Task: estimate the r2SCAN meta-GGA result for the (10-10) hexagonal Ga3Co2Ti3 surface in P-62m (11.4 Å thick film).
Answer: avg. NN distance r_NN 2.461 Å, height difference between the highest and lowest nuclei in the film 10.20 Å and shortest interatomic contact 2.336 Å

Task: estimate the TPSS result for BeCdPb2As4 in I-42m.
Answer: volume per atom 27.1 Å³ per atom

Task: estimate the r2SCAN meta-GGA result for the (110) surface of TaIr in P4/mmm (6.0 Å film).
Answer: average DOS within approximately ±0.2 eV of the Fermi level 1.130 states/eV per atom

Q: What does vdW-DF-cx give for the (10-10) surface of Hf2RuAl3 in P63/mmc (4.5 Å film)?
A: The E_vac − E_F is 3.33 eV.

Q: What does DFT-LDA give for the (111) cubic CrSc2H6 surface in Fm-3m (11.2 Å thick film)?
A: The electron affinity (EA) is 2.69 eV.

Q: What does r2SCAN meta-GGA give for SrPbCrReO6 in F-43m (remark: doubtful)?
A: The calculated bandgap is 0.00 eV.

Task: estimate the DFT-LDA result for triclinic ScK3H5F in P1.
Answer: electron band mass 1.13 mₑ

Task: estimate the r2SCAN meta-GGA result for Cu_Pt in cubic GaNiPtRh in F-43m (substitution level 1/8).
Answer: cell parameter a 5.964 Å, average distance from the impurity site to the 8 nearest atoms 2.512 Å and lattice volume change on a per-atom basis -0.625 %

Task: estimate the DFT (PBEsol) result for Si_Ni in δ-Ni2Al3 in P-3m1 (substitution level 1/18).
Answer: average DOS within approximately ±0.4 eV of the Fermi level 0.242 states/eV per atom

Q: What does DFT-LDA give for the (100) surface of PdZn8 in I4/mmm (8.1 Å film)?
A: The E_vac − E_F is 3.76 eV.

Task: estimate the MACE-MPA-0 (machine-learned potential) result for the (010) orthorhombic titanium aluminide surface in Pmma (9.7 Å thick film).
Answer: surface formation energy 1.47 J m⁻²

Q: What does DFT-LDA give for the (001) monoclinic HgRbBr3 surface in C2/m (10.2 Å thick film)?
A: The electron affinity (EA) is 3.81 eV.

Q: What does BEEF-vdW give for Cd_Nb (site 3 of 3) in 4Ha-niobium diselenide (substitution level 1/12) (remark: doubtful: it includes the strain energy of another functional's geometry)?
A: The substitution energy is 3.18 eV.

Q: What does MS-PBEl give for the (100) orthorhombic FeHfP surface in Pnma (15.5 Å thick film)?
A: The E_vac − E_F is 4.64 eV.

Task: estimate the r2SCAN meta-GGA result for Re_Mo (next to 4 S and 2 Te) in a sheet of Mo2S3Te (substitution level 1/12) (remark: doubtful).
Answer: E_vac − E_F 4.71 eV

Q: What does r2SCAN meta-GGA give for V_Sr^{0} in tetragonal Zr2Sr2Sb2OF2 in I4/mmm (supercell of 36 atoms)?
A: The average outward displacement of the defect's nearest neighbors is 0.292 Å and the max. displacement of host atoms is 0.297 Å.